First-principles data

r²SCAN predicts that Pd4AuIn (C2/m) (+0.8% biaxial strain in the (001) plane) has a V/N of 16.2 Å^3/atom. PBEsol predicts that FePd4Ni4 (I4/mmm) (+1.5% biaxial strain in the (110) plane) has a DOS within ~0.2 eV of EF of 1.038 states/eV per atom, a spin polarization ratio near the Fermi energy of -67.81 %, a highest spin magnetic moment among all atomic sites of 3.097 Bohr magnetons, an energy difference ΔE with respect to the unstrained lattice of 3.563 meV atom⁻¹ and an average in-plane stress (σxx + σyy)/2 (tensile > 0) of 3.032 GPa. DD-r²SCANH+SOC gives Cs2 H1 K1 O8 Se2 (C2/m, #12) a computed bandgap of 8.84 eV. AK13 gives ordered CuScSe1.75S0.25 (Imm2, #44) (lattice fixed to that of Cu4In4Se7S) a hole eff. mass (directional harmonic avg.) of 1.233 mₑ. LDA gives MgHgS2 (Pmc21) a computed minimum direct band gap of 1.010 eV. vdW-DF3-opt1 predicts that Nb7W6O30 (P3) has a DOS within ~0.4 eV of EF of 0.412 states/eV per atom. PET-OMAD-S (machine-learned potential) gives O2 Sb2 Se1 (Immm, #71) (under 1 GPa) a V/N of 20.1 Å^3/atom. PBEsol gives ordered AgCl0.5I0.25Br0.25 (Fmm2, #42) a total energy with respect to the I-4-ordered phase of 1.741 meV atom⁻¹. HSE06 gives Ir8 Re1 (I4/mmm, #139) a DOS within ~0.2 eV of EF of 0.502 states/eV per atom. HISS gives FeRh2S4 (P-1) (remark: doubtful: the cell isn't fully relaxed) a computed bandgap of 1.89 eV. HSE06 predicts that ordered Mg0.5Zn0.25Hg0.25Te (Amm2, #38) has a formation energy of -0.73 eV atom⁻¹. PBEsol predicts that Ag2 Cu1 Sn3 (R-3c, #167) has a DOS within ~0.4 eV of EF of 0.366 states/eV per atom.